Compound & Space group & Case & Method & Wavenumber of the lowest-lying optical phonon at the Brillouin zone centre (negative if imaginary) [cm⁻¹] & Average high-frequency dielectric constant & Orientationally averaged refractive index in the long-wavelength limit \\
\hline
SnSrO$_{3}$ & Imma, No. 74 & sheared by +0.75% between the [010] and [100] axes & r2SCAN & 70.68 & 3.968 & 1.992 \\